Calculated properties

single aluminum adatom at an A-type step, with its square microfacet, on Co(0001) by r2SCAN+rVV10 → energy change on moving from the terrace to the foot of the step -0.730 eV
Mn diffusion along the Σ11 (113)[1-10] symmetric tilt grain boundary in fcc Rh by RPBE (remark: the same calculation in r2SCAN missed its lab check) → E_segr vs the solute in its ground-state site in bulk Rh (<0 = bound) -0.06 eV
gas-phase abstraction Ir(acac)3 + H → Ir(CH3C(O)CHC(CH2)O)(acac)2 + H2, acac: acetylacetonate by transition-state theory with Eckart tunneling on r2SCAN-D4//ωB97X-D3(BJ) (remark: not checked against measurements) → log₁₀[k_∞(100 °C)/(cm³ molec⁻¹ s⁻¹)] -10.2, log₁₀[k_∞(200 °C)/(cm³ molec⁻¹ s⁻¹)] -10.2, log₁₀[k_∞(300 °C)/(cm³ molec⁻¹ s⁻¹)] -10.1, log₁₀[k_∞(400 °C)/(cm³ molec⁻¹ s⁻¹)] -10.0
reaction Cu(Cp)* → Cu(cyclo[CCHCHCHCH])* + H* on Cu(111) by r2SCAN+rVV10//rev-vdW-DF2 (remark: this method puts whole depositions too far uphill; an adsorbate's ring lies on the surface, and has nearly left its metal) → ΔE_r (each adsorbed species calculated separately) 0.53 eV
HfO2(-111) (monoclinic, hydroxylated, 2.3 terminal OH nm⁻² + 2.3 bridging OH nm⁻²), Sn atom (in C6H18N3Sn; bonded to 3 N, and to 2 O of the surface) of the adsorbed product of the step O-H* + Sn(NMe2)4 → O-Sn(NMe2)3* + HNMe2, surface coverage 0.76 nm⁻² by r2SCAN ΔSCF on r2SCAN+rVV10 geometries (remark: its lab check passed, but had no case like this; its calibration, in a metal, may not carry over; the product may have lower forms) → Sn 3d5/2 binding energy (referenced to the vacuum level of the adsorbate-free surface, calibrated to one measured line) 491.37 eV
yttrium and phosphorus co-doped Hf0.5Zr0.5O2, antipolar orthorhombic phase (Pbca), at 6.25% and 6.25% of cation sites, respectively, fully relaxed, single Hf14Zr14Y2P2O64 SQS by DFT-PBEsol (remark: not checked against measurements) → calculated band gap E_g (counting any defect levels) 3.50 eV
a-In-Ga-O (cation ratio In:Ga = 1:5), O atom (neighbours Ga at 1.84 Å (which has 4 O), Ga at 1.89 Å (4 O), Ga at 1.95 Å (5 O); 2.71 Å from the defect) at an O vacancy (charge 0; the missing O was bonded to 3 Ga; nearest metals Ga at 1.5 Å, Ga at 1.8 Å, Ga at 2.4 Å, Ga at 2.9 Å and In at 3.6 Å) by r2SCAN ΔSCF (remark: not checked against measurements; a learned potential made the glass) → E_B(O 1s) − ⟨E_B(O 1s, defect-free film)⟩ 1.00 eV
monoclinic ZrO2 (P21/c), C on O's site next to Mg on Zr's site, charge -1, spin 1/2, on the O site with 3 Zr at a mean 2.09 Å, about C1 symmetry, nucleus: Zr with 6 O at 2.10 to 2.29 Å and 1 C at 2.38 Å, 2.38 Å from the atom with the most spin by r2SCAN on HSE06 geometries (remark: this charge is never the stable one; the isotropic part is numerically unsure by about 3 MHz; the isotropic part lacks core polarization; in a test radical the isotropic part was over 25% off the all-electron value) → ⁹¹Zr Fermi contact term A_iso -43.6 MHz
IrF6(g) + 3 H2O(g) -> Ir(s) + 3/2 O2(g) + 6 HF(g) by CCSD(T) with measured sublimation enthalpies → ΔH_r at 298 K -0.34 eV
α-cristobalite SiO2(101) with a single-silanol density of 4.9 nm⁻², band of the O-H stretch of OH bonded to Hf (the lower in wavenumber of 2 such; one mode per cell) at the reacting site after the step Hf-O-H* + SiMe3(NMe2) → Hf-O-SiMe3* + HNMe2 (earlier: HfCl4 binds at O-H and loses Cl as HCl, then H2O replaces the grafted group's Cl with OH, releasing HCl (three times)), computational cell 1.6 nm² in area by r2SCAN+rVV10 (remark: the product may have lower forms) → mean internuclear distance r of the bonds taking part in the stretch 0.962 Å, bond-projected interatomic force constant in Cartesian coordinates 49.7 eV/Å²
a-Ga-Zn-O (cation ratio Ga:Zn = 2:1), Ga atom (bonded to 4 O at 1.81 to 1.86 Å), quenched sample no. 8, free of defects by r2SCAN with semicore states (remark: such values missed their lab check; a learned potential made the glass; the sign means little, as η is near 1) → ⁷¹Ga quadrupolar coupling constant C_Q 10.8 MHz
cubic AlAs, C_{As}-Te_{As} associate, charge 0, Cs symmetry, local vibrational mode: the 3rd highest of 13 found about its light atoms, mainly a stretch of Al-C by PBEsol at r2SCAN's lattice (remark: further local modes may be missing) → harmonic wavenumber for a supercell of 64 lattice sites with single-k-point sampling 610 1/cm
CHCHCHCHCH(ads) → CHCHCHCH(ads) + CH(ads) on Ni2Al3(10-11) with Al termination by harmonic transition-state theory on rev-vdW-DF2 (remark: this method missed its lab check on barriers) → log10 of the rate constant of the forward reaction in s⁻¹ at 200 °C 4.1, log10 of the rate constant of the forward reaction in s⁻¹ at 300 °C 5.8, log10 of the rate constant of the forward reaction in s⁻¹ at 400 °C 6.9, log10 of the reverse rate constant in s⁻¹ at 300 °C, per site at unit coverages -0.2
interstitial Mo in a-C:H (36 at.% H), q = 0 e, averaged over the simulation cells by r2SCAN+rVV10 on r2SCAN geometries (remark: not checked against measurements; the glass is a bond-switching model; an electronic state is unsure; may be too low, as a lower state was found) → E_m (10 Å, from lowest-energy site) 3.82 eV
amorphous oxide with a metal composition of In:Ga:Zn = 1:1:2, Zn atom (with a share of the trapped electrons; neighbours O at 1.99, 2.02 and 2.13 Å; nearest metal Zn at 2.50 Å; 1.62 Å from the defect) at an O vacancy (charge 0; the missing O was bonded to 1 In and 2 Zn; nearest metals Zn at 1.6 Å, Zn at 1.6 Å, In at 2.1 Å, Zn at 2.8 Å and In at 3.0 Å) by LAK on r2SCAN geometries (remark: such values missed their lab check; a learned potential made the glass) → electric quadrupole interaction constant C_Q(⁶⁷Zn) 14.8 MHz, electric field gradient asymmetry parameter 0.67
rearranged form of bare β-Ga2O3(010), then modified (O replaced by 2 Cl: 2.9 per nm²), recoil ejection of Cl from the surface, T = 0 K, cell area A = 1.37 nm², E_recoil = 5.041 eV, outward and ⊥ surface, outermost Cl bound to 1 surface Ga, single trajectory by r2SCAN molecular dynamics → net potential-energy increase ΔE_p after 10.12 fs 0.83 eV, net potential-energy increase ΔE_p after 22.29 fs 2.03 eV, net potential-energy increase ΔE_p after 37.25 fs 2.99 eV, net potential-energy increase ΔE_p after 55.08 fs 3.64 eV, net potential-energy increase ΔE_p after 82.08 fs 4.06 eV, net potential-energy increase ΔE_p after 118.08 fs 4.24 eV